First-principles data

[DFT-PBEsol] GaAlNP (space group R3m), -0.5% biaxial strain in the (0001) plane: V/N = 15 A^3/atom
[optB86b-vdW] CdZn₅Te₆ (space group R3m): formation energy = -0.4 eV atom⁻¹
[BEEF-vdW] Hf₃Ru₆In₂Ga (space group Immm): N(E) within ~0.4 eV of E_F = 0.943 states/eV per atom, alloy formation enthalpy from the Fm-3m parent compounds HfRu₂In and HfRu₂Ga = 6.530 meV per atom
[DFT-r2SCAN] Ga₇NP₃Bi₃ (space group R3m): V/N = 24 A^3/atom
[SOGGA] MoSi2-type Au₂Al (space group I4/mmm), +1% biaxial strain in the (001) plane, other dimensions held (remark: without LO-TO splitting): highest phonon wavenumber at q = 0 (without LO–TO splitting) = 197 cm-1
[DFT-PBEsol] MgZnSe₂ (space group P-4m2): V/N = 24 A^3/atom
[DFT-PBEsol] Zn₂Sn₂As₃Sb (space group C2): modulus of rigidity (Hill average) = 29.34 GPa, VRH Young's modulus = 75.11 GPa, Voigt-Reuss-Hill Poisson ratio ν_VRH = 0.280, polycrystalline longitudinal sound velocity = 4.137 km s⁻¹, polycrystalline transverse sound velocity = 2.286 km s⁻¹, Debye temperature (elastic) = 254.6 K
[DFT-HSE06] PdNi₂Al (space group P4/mmm), -1.5% uniaxial strain along [001], other dimensions held: magnetic moment per atom = 0.3 μ_B/atom